Compound & Symmetry & Case & Theory & Result \\
\hline
CsRb2BiF6 & #146 & ε_biax = -1% in the (0001) plane & HSEsol & theoretical Eg^dir 6.232 eV; elastic strain energy 0.672 meV atom⁻¹; average in-plane stress (tensile positive) -0.464 GPa \\
Y6MoO12 & R-3 & +3% shear strain between [11-20] and [1-100] & HSE06 & theoretical Eg^dir 3.704 eV \\